First-principles data

Q: What does r2SCAN give for a missing oxygen atom with 2 added fluorine atoms near the interface of o-Hf0.5Zr0.5O2(100) on a-SiO2 (in the amorphous SiO2, 1.9 Å away from interface 1) (remark: one site in one model; the defect moves or rebonds away from this site; a nearby site is lower; a lower state of another sort isn't counted; not checked against measurements)?
A: The binding energy (positive if bound) relative to 2 separate atoms of interstitial F 5.9 Å into the amorphous SiO2 (Fermi level at the VBM of orthorhombic Hf0.5Zr0.5O2) is 6.31 eV.